Computed values

When the Ga(Al)–Zn(Al) pair in alpha-alumina [R-3c] (charge 0, spin 1/2, about C1 symmetry, nucleus: O with 2 Al at 1.81 to 1.89 Å, 1 Zn at 1.91 Å and 1 Ga at 2.01 Å, 4.1 Å from the atom with the most spin) is calculated with HSE06 hybrid DFT (remark: HSE06, which gave the structure, may spread the hole too far), the ¹⁷O A-tensor eigenvalue of smallest magnitude is -0.93 MHz, the ¹⁷O A-tensor eigenvalue of intermediate magnitude is -1.11 MHz, the largest-magnitude principal value of the ¹⁷O hyperfine tensor is -24.6 MHz and the core correction A_1c to the ¹⁷O Fermi-contact hyperfine coupling is 6.50 MHz.

We ran RPBE on zirconium nitride [Fm-3m] ((110)[1-10] shear with a fixed superimposed hydrostatic pressure of 8 GPa, other stresses relaxed to their hydrostatic values, stress and strain in excess of the hydrostatic preload) (remark: past the first instability in r2SCAN) and found that its shear stress (true) at 14% applied shear strain is 26.1 GPa, its shear stress (true) at 17.5% applied shear strain is 27.5 GPa, its shear stress (true) at 21% applied shear strain is 27.7 GPa and its shear stress (true) at 24.5% applied shear strain is 26.7 GPa.

We ran r2SCAN+rVV10 on the etch step (*Si)3CH + I(g) → (*Si)3C• + HI(g) (I• taking H) on (000-1) face of 4H-SiC with a monolayer of H, one on each top C atom (A = 0.98 nm² per surface cell) (remark: not checked against measurements; on the hexagonally stacked one of this polytype's two terraces; the gas has taken charge in one state, which semilocal DFT tends to put too low; without the halogen atom's spin-orbit coupling) and found that its reactant adsorption energy before reaction (negative means binding) is -0.69 eV.

When an O atom (bonded to 4 In; 3.72 Å from the defect) at an O vacancy with one H 2.6 Å away (charge -1; as H on metal; the missing O was bonded to 4 In; the metals nearest to the vacant site are In at 1.8 Å, In at 2.1 Å, In at 2.3 Å, In at 3.0 Å and In at 3.9 Å) in amorphous In2O3 is calculated with LAK on r2SCAN geometries (remark: such values missed their lab check; a learned potential made the glass; it may ionize in a larger cell; metals trap two of the electrons, and in HSE06 such forms are almost never as stable as charge +1), the nuclear quadrupole coupling constant C_Q of ¹⁷O is -1.60 MHz.

When the Zr(Al)–N(i) pair in aluminum nitride (charge +1, spin 1/2, about C1 symmetry, nucleus: Al with 4 N at 1.86 to 1.91 Å, 2.42 Å from the atom with the most spin) is calculated with DD-PBE0 on HSE06 geometries, the ²⁷Al nuclear quadrupole coupling constant (NQCC) is 11.8 MHz and the Voronoi spin population of the atom is 0.021 electrons.

We ran r2SCAN ΔSCF on the As(Ga)–Mg(Ga) pair in gallium arsenide (charge +1, atom: As with 4 As at 2.44 to 2.49 Å, part of the defect) (remark: such values missed their lab check; one k-point can split like atoms by about 0.3 eV) and found that its As 3d initial-state CLS vs. defect-free bulk is 2.41 eV.

We ran r2SCAN+rVV10//rev-vdW-DF2 on a layer of adsorbed N(CH3)2 on Al-terminated D0₂₃-ZrAl3(110) (lateral cell area: 1.47 nm²) (remark: not checked against measurements) and found that its average formation energy ΔE_form per adsorbed species at 0.7 adsorbates/nm², with gaseous CH4, NH3 and H2 as references is 0.42 eV, its average formation energy ΔE_form per adsorbed species at 1.4 adsorbates/nm², with gaseous CH4, NH3 and H2 as references is 0.44 eV, its average formation energy ΔE_form per adsorbed species at 2.0 adsorbates/nm², with gaseous CH4, NH3 and H2 as references is 0.44 eV, its average formation energy ΔE_form per adsorbed species at 2.7 adsorbates/nm², with gaseous CH4, NH3 and H2 as references is 0.70 eV, its average formation energy ΔE_form per adsorbed species at 3.4 adsorbates/nm², with gaseous CH4, NH3 and H2 as references is 0.86 eV and its average formation energy ΔE_form per adsorbed species at 4.1 adsorbates/nm², with gaseous CH4, NH3 and H2 as references is 0.97 eV.

We ran harmonic transition-state theory on r2SCAN+rVV10//rev-vdW-DF2 on the reaction cyclo[CCHCH(O)CHCH]* + O* → cyclo[CCCHCH(O)CH]* + OH* on Rh(100) (remark: the same calculation in rev-vdW-DF2 missed its lab check on barriers) and found that its log10 of the site-normalized forward rate constant in s⁻¹ at unit coverages, 200 °C is 0.2, its log10 of the site-normalized forward rate constant in s⁻¹ at unit coverages, 300 °C is 2.3, its log10 of the site-normalized forward rate constant in s⁻¹ at unit coverages, 400 °C is 3.9 and its base-10 logarithm of the per-site reverse rate constant in s⁻¹ at 300 °C and unit coverages is 3.4.

When the reaction Si-Si + CH3OH → Si-OCH3 + H-Si of one molecule with one Si-Si bond in amorphous hydrogenated silicon carbide (a-SiC:H) containing 42 at.% hydrogen (Si40C44H60 model) (at a 2.47 Å bond chosen as representative, where the Si under attack is bound to 3 C and 1 Si and the departing Si to 3 C and 1 Si, the latter's back bonds at 101°, 110° and 119° to the bond) is calculated with transition-state theory on r2SCAN+rVV10 (remark: not checked against measurements; the glass is a bond-switching model; may be several orders of magnitude too high; no tunnelling or back reaction), the log10 of the first-order rate constant in s⁻¹ at 25 °C for a molecule adjacent to the bond is 0.8 and the log10 of the rate in s⁻¹, normalized per bond, at the equilibrium gas loading for 1 bar and 25 °C is -44.1.

When an unsupported (101) film with a thickness of 0.36 nm, made of Al3Ru2 [I4/mmm] (6 atomic planes thick, aluminum outermost on each side, initially 0.58 Å from the aluminum plane beneath, conduction along [010] at 300 K) is calculated with r2SCAN meta-GGA (remark: not checked against measurements; partly reconstructed from the ideal cut), the ballistic conductance per unit width is 2.91 G₀/nm, the ballistic conductance normalised to cross-sectional area is 0.625 ×10¹⁵ S/m², the area-normalized ballistic conductance relative to bulk is 1.28 and the bulk-normalized conductivity (CRTA, same τ as bulk) is 0.852.

When the Mg(C)–N(C) pair in carbon [Fd-3m] (charge 0, spin 1/2, about Cs symmetry, nucleus: C with 4 C at 1.49 to 1.56 Å and 1 Mg at 2.53 Å, 1.49 Å from the atom with the most spin, mean of 2 alike) is calculated with HSE06 hybrid DFT, the A_iso(¹³C) is -17.4 MHz, the dipolar part of the ¹³C hyperfine interaction, (A∥ − A_iso)/2 is 2.18 MHz, the Voronoi spin population of the atom is 0.005 electrons, the site-projected net spin of s character (PAW sphere) is -0.003 electrons and the N_p↑ − N_p↓ in the atom's PAW sphere is -0.003 electrons.

When gaseous TaOF2 (name: difluorooxotantalum) is calculated with binary-encounter-Bethe (BEB) theory on G0W0 levels//ωB97X-D3(BJ) (remark: not checked against measurements), the total electron impact ionisation cross-section at 10 eV is 0.0462 Å², the total electron impact ionisation cross-section at 12 eV is 0.210 Å², the total electron impact ionisation cross-section at 15 eV is 0.765 Å², the total electron impact ionisation cross-section at 20 eV is 2.28 Å², the total electron impact ionisation cross-section at 30 eV is 4.69 Å² and the total electron impact ionisation cross-section at 50 eV is 6.99 Å².

When the band of the Si-O stretch of OH bonded to Si (mixed with the bend of OH bonded to Si; motion of the slab's own bonds; the higher in wavenumber of 2 such; one mode per cell) at the reacting site after the step O-H* + SiMe3(OEt) → O-SiMe2(OEt)* + CH4 on amorphous SiO2 with 4.1 OH per nm² (1.5 nm² cell) is calculated with DFT (PBEsol) (remark: not checked against measurements; one small patch, and a learned potential made the glass; the product may have lower forms; rough, from few k-points), the IR band intensity per simulation cell (sum over both field directions parallel to the surface) is 12 km/mol.

We ran ωB97X-D3(BJ) on the reactant complex of the gas-phase addition Mo((CH3)3CN)2Cl2 + H2O → Mo((CH3)3CNH)((CH3)3CN)(OH)Cl2 (S = 0) and found that its entropy change from the isolated reactants at 298 K and 1 bar is -145.9 J/(mol K) and its Σq_Hirshfeld (atoms of reactant 1) is -0.15 e.

We ran DD-r2SCAN on the Y(Hf)–Y(Hf) pair in hafnon (hafnium silicate) (most stable configuration of each charge state) (remark: the supercell may bias an open shell's anisotropy; not checked against measurements) and found that its lowest eigenvalue of the elastic dipole tensor in charge state 0 (positive for lattice expansion) is 23.8 eV, its P_2 (q = 0), elastic dipole tensor eigenvalue with P_1 ≤ P_2 ≤ P_3 (positive for expansion) is 28.1 eV and its largest eigenvalue of the defect force-dipole tensor at charge 0 (positive when the defect expands the lattice) is 35.6 eV.

We ran r2SCAN meta-GGA on Si3Ge (space group P-4m2) in which Mn replaces 2.08% of the Si atoms (7.5×10²⁰ cm⁻³) (ordered alloy, periodic neutral dopants, site beside 2 Si and 2 Ge, undoped r2SCAN lattice, site symmetry mm2, no SOC) (remark: not checked against measurements; another form is close in energy, and other methods may prefer it; its carriers are neither clearly free nor bound; the valence band edge is ill-defined) and found that its ΔE on doping, lowest split VBM level (majority spin) is -0.543 eV, its weight of the valence band maximum (VBM) state in its lowest split level, majority spin is 18 %, its energy shift on doping of the second-lowest component of the split valence band maximum in the majority-spin channel is -0.435 eV, its majority-spin spectral weight of the second-lowest level of the split valence band edge is 23 %, its energy shift on doping of the third-lowest valence-band-edge state, majority spin is 0.438 eV and its majority-spin spectral weight of the third-lowest split valence-band-edge level is 31 %.

We ran RPBE//rev-vdW-DF2 on CH3C(CH2)OH/Pt(111) (remark: the same calculation in rev-vdW-DF2 missed its lab check) and found that its energy of adsorption (negative = exothermic) is -0.38 eV and its ΔE_form with CH4, H2O and H2 gases as the energy reference is 3.34 eV.

We ran r2SCAN+rVV10//rev-vdW-DF2 on the reaction TiCpCl3(g) + 4 SiH2Cl2(g) → TiSi2(s) + CpH(g) + 2 SiCl2(g) + 7 HCl(g) (remark: this method missed its lab check, putting depositions too far uphill) and found that its ΔE_elec of reaction is 9.98 eV, its ΔG_rxn (200 °C, each gas at 1 bar) is 6.60 eV, its ΔG_rxn (300 °C, each gas at 1 bar) is 5.94 eV and its ΔG_rxn (400 °C, each gas at 1 bar) is 5.28 eV.

We ran CCSD(T)//ωB97X-D3(BJ) on gaseous Ru(NMe2)2 (name: bis(dimethylamido)ruthenium) (remark: not checked against measurements; a ground state's spin is unsure) and found that its adiabatic EA is 0.99 eV and its anion vertical detachment energy is 1.31 eV.

We ran ωB97M-V/SMD//B3LYP-D4 on the first transition state in the aqueous cleavage of the Si-H bond of Si(OSiH3)2(SiH3)-H (a cluster model of silicon's native oxide) by water (helped by H3PO4) (3 further explicit waters, etchant at 1 mol/L, associative path; at this point: Si-O forms and 2 H transfers) and found that its WBI of the Si–H bond to the leaving group is 0.84, its intrinsic atomic orbital partial charge on the central silicon atom is 1.21 e, its charge of the departing H atom in the intrinsic atomic orbital basis is -0.22 e and its Wiberg bond index of the forming Si–O bond is 0.51.

When an O atom (neighbours In at 2.05 Å (which has 4 O), In at 2.15 Å (5 O), In at 2.27 Å (5 O); 2.35 Å from the defect) at an O vacancy (charge +2; the missing O was bonded to 2 In and 2 Zn; nearest metals Zn at 2.2 Å, In at 2.5 Å, Zn at 2.6 Å, In at 2.6 Å and Zn at 3.3 Å) in amorphous In-Zn mixed oxide with a molar In-to-Zn ratio of 1:2 is calculated with r2SCAN with a full core hole (remark: such values missed their lab check; a learned potential made the glass), the shift in the O K-edge absorption threshold with respect to the same atom without the defect is -0.13 eV and the shift in the center of gravity of the O K-edge absorption relative to the same atom without the defect is -0.67 eV.

We ran HSE06 on r2SCAN geometries on an O atom (bonded to 3 In and 1 Ga; 3.90 Å from the defect) at interstitial H (charge +1; as a hydroxyl; nearest metals Zn at 2.3 Å, In at 2.6 Å, In at 2.6 Å, In at 2.6 Å and In at 3.0 Å) in amorphous oxide with a metal composition of In:Ga:Zn = 3:1:1 (remark: such values missed their lab check; a learned potential made the glass; the structure isn't a minimum in HSE06; includes a lasting rearrangement of the glass) and found that its nuclear quadrupole coupling constant C_Q of ¹⁷O is 2.80 MHz.

When the reaction in which HCl cleaves the B–O bond of the borosilicate glass model fragment B(OH)2-OSi(OH)3 in an aqueous medium (3 additional explicit water molecules, 1 M preassociated etchant, associative pathway) is calculated with r2SCAN-D4/SMD//B3LYP-D4 (remark: this method missed its lab check), the ΔG_PC relative to isolated reactants (T = 25 °C) is 58.5 kJ mol⁻¹.

When a Zn atom (bonded to 5 O; to 4 O without the defect; 3.44 Å from the defect) at interstitial H (charge -1; as H on metal; nearest metals Zn at 1.7 Å, In at 1.9 Å, Zn at 2.6 Å, In at 3.2 Å and In at 3.3 Å) in amorphous oxide with a metal composition of In:Ga:Zn = 5:1:3 is calculated with r2SCAN meta-GGA (remark: not checked against measurements; a learned potential made the glass; usually not the lowest form at this charge; includes a lasting rearrangement of the glass; without the cell's charged background, about 0.2 eV higher per unit of positive charge; with the core hole its sign may differ), the initial-state Zn 1s binding energy relative to the average for zinc in the defect-free film is 0.01 eV and the change in the atom's initial-state Zn 1s binding energy on introducing the defect is -0.02 eV.

We ran DFT (PBEsol) on nickel [Fm-3m] (under (111)[-1-12] shear, all other stress components relaxed) and found that its ρv² of the slowest elastic wave under 14% shear strain is 9.0 GPa.

We ran r2SCAN molecular dynamics on a struck W lattice atom in tungsten diselenide (2H stacking, PKA with 6 bonded Se, 150-atom cell, 0 K, lattice from r2SCAN+rVV10, launched along [-1 0.52 0.48 0.11] (36° from a bonded neighbour), path 0.9 Å from the W atom 3.2 Å in front, one trajectory with 51.4 eV recoil energy) and found that its potential energy increase ΔU with respect to the ideal lattice after 93.1 fs is 30.02 eV, its potential energy increase ΔU with respect to the ideal lattice after 145.42 fs is 37.48 eV, its potential energy increase ΔU with respect to the ideal lattice after 210.86 fs is 37.26 eV, its potential energy increase ΔU with respect to the ideal lattice after 317.23 fs is 36.08 eV, its potential energy increase ΔU with respect to the ideal lattice after 469.17 fs is 28.64 eV and its potential energy increase ΔU with respect to the ideal lattice after 703.79 fs is 27.86 eV.

When an In atom (neighbours O at 2.09, 2.16, 2.16, 2.31 and 2.57 Å; nearest metal Ga at 3.18 Å; 2.05 Å from the defect) with the most spin in its sphere at an O vacancy with one H 3.6 Å away (charge 0; as H on metal; the missing O was bonded to 1 In, 1 Ga and 2 Zn; the metals nearest to the vacant site are In at 2.0 Å, In at 2.0 Å, Zn at 2.1 Å, Ga at 2.6 Å and Zn at 3.3 Å) in amorphous oxide with a metal composition of In:Ga:Zn = 1:1:2 is calculated with r2SCAN meta-GGA (remark: not checked against measurements; a learned potential made the glass; it may ionize in a larger cell; this method's Ga and In couplings were 30 to 70% too small in two measured radicals; the isotropic part lacks core polarization; this form is never the stable one in HSE06), the ¹¹⁵In hyperfine tensor average (A_xx + A_yy + A_zz)/3 is 1971 MHz, the smallest-magnitude eigenvalue of the In-115 hyperfine matrix is 1923 MHz, the ¹¹⁵In hyperfine coupling tensor principal component (intermediate in magnitude) is 1928 MHz and the largest-magnitude principal value of the ¹¹⁵In hyperfine tensor is 2063 MHz.

When the point defect Sb(Hf) in HZO [Pc] (spin magnetic moments of 1 and 0 μB in charge states -2 and -3, respectively, metastable in charge state -2) is calculated with DD-r2SCAN (remark: one charge is never the lowest (negative U); the same atoms are lower as another defect), the E(3-/2-) - E_VBM is 4.84 eV and the E_CBM - E(3-/2-) is 1.49 eV.

We ran HSE06 on r2SCAN+rVV10 geometries on Hf0.5Zr0.5O2 + 6.25 at.% Mg (cation basis), orthorhombic Pbca, antipolar, with 3.12% of O sites empty to balance the dopant charge (in-plane lattice fixed to the polar phase's (001) plane at 0% biaxial strain, most stable orientation of this phase, one Hf15Zr15Mg2O62 special quasirandom structure) (remark: not checked against measurements) and found that its total energy difference with respect to the Pca2_1 ferroelectric film is -6.1 meV per formula unit.

We ran r2SCAN+rVV10//rev-vdW-DF2 on Mo(CH2CHCHCH2)3* dissociation into Mo(CH2CHCHCH2)2* and CH2CHCHCH2* on O-precovered Mo(110) (11.4 O/nm²) (lateral cell area: 1.75 nm²) (remark: the same calculation in rev-vdW-DF2 missed its lab check on clean surfaces' barriers; the layer has a lower arrangement that the search missed; the barrier may be far too high, as the path may not begin at the reactant's lowest pose; the layer rearranges into a higher form than its reference, and a lower one may exist; any barrier to entering the layer is left out; only an estimate, as no saddle converged) and found that its transition-state energy relative to the gas-phase reactant is -0.49 eV.

When the point defect Na(Hf) in hafnium oxide [Pca21] is calculated with r2SCAN with HSE06 band edges (remark: a charge may not be stable; the host's gap may be too narrow; the carriers probably lie mostly on the host's atoms), the E(-/+) - E_VBM is 1.04 eV and the E_CBM - E(-/+) is 5.04 eV.

When gaseous W(CO)4(PMe3) (name: tetracarbonyl(trimethylphosphine)tungsten) is calculated with ωB97M-V//ωB97X-D3(BJ), the tungsten 5d content of the orbital vacated by vertical electron removal is 66 %, the oxygen 2p content of the orbital vacated by vertical electron removal is 18 %, the carbon 2p content of the orbital vacated by vertical electron removal is 13 % and the RMS radius of the orbital vacated by vertical ionization is 1.9 Å.